Calculated properties

Si(111), with one Cl on each top Si atom, then modified (Cl replaced by F: 7.8 per nm²), recoil ejection of SiF from the surface, kick along the outward normal to the group SiF as a whole, which has 3 Si-Si bonds to the surface and whose Si lies 1.61 Å below the highest atom, 1.15 nm² cell at 0 K, one trajectory after a recoil of 7.584 eV
functional: r2SCAN molecular dynamics
Δz of SiF at 9.47 fs: 0.52 Å
Δz of SiF at 20.12 fs: 1.03 Å
Δz of SiF at 33.9 fs: 1.54 Å
Δz of SiF at 50.61 fs: 2.03 Å
Δz of SiF at 69.39 fs: 2.52 Å
Δz of SiF at 92.28 fs: 3.03 Å